First-principles data

HSE06+D3 gives a freestanding sheet of PtSe2Br2 [C2/m] (3L) a theoretical Eg (direct) of 1.531 eV. GW (G0W0 from r²SCAN) predicts that a freestanding sheet of V2Pd3S8 [P-3m1] (2L) has a theoretical Eg (direct) of 2.977 eV. r²SCAN gives the (0001) surface of BiAs3 [R-3m] (3.7 Å film) a theoretical Eg (direct) of 1.341 eV. HSE12s predicts that YI3 [R-3] has a theoretical Eg (direct) of 4.076 eV. HSE gives a freestanding sheet of AlSiTe [R-3m] (2L) a theoretical Eg (direct) of 2.220 eV. DFT-LDA predicts that a freestanding sheet of 2H-WTe2 (layer number N = 1) has a theoretical Eg (direct) of 1.051 eV. HSE gives a (100)-oriented surface of MgBa2As2 [Cmc21] (4.5 Å slab) a theoretical Eg (direct) of 1.501 eV. HSE gives a (010)-oriented surface of AlSc2Y3N6 [C2/m] (14.7 Å slab) a theoretical Eg (direct) of 1.385 eV. r²SCAN+D4 predicts that a (110)-oriented surface of La2Si2O7 [C2/m] (17.0 Å slab) has a theoretical Eg (direct) of 4.600 eV. HISS predicts that the (100) surface of RhNiP [P4/nmm] (3.5 Å film) (remark: doubtful) has a theoretical Eg (direct) of 0.359 eV. GLLB-SC predicts that a freestanding sheet of ordered W0.5Mo0.5S2 [Pc] (layer number N = 1) has a theoretical Eg (direct) of 2.486 eV. In the lab, bulk W0.5Mo0.5S2 (alloy, P63/mmc) shows a smallest direct gap of 1.86 eV (300 K, A exciton transition energy, exciton binding not added). HSE predicts that a (110)-oriented surface of RaO [Fm-3m] (10.0 Å slab) has a theoretical Eg (direct) of 2.052 eV.